Calculations on a ZrNiSi2(001) slab (Cmcm, No. 63) (5.7-Å-thick slab) with HISS (remark: doubtful: it includes the strain energy of another functional's geometry) yield a surface energy γ of 1.83 J/m^2.
Calculations on ordered Rb0.5K2.5As (P3m1, No. 156) with DFT-LDA (remark: doubtful: the gap is so narrow that the bands may be crossed or inverted) yield a calculated Eg of 0.09 eV.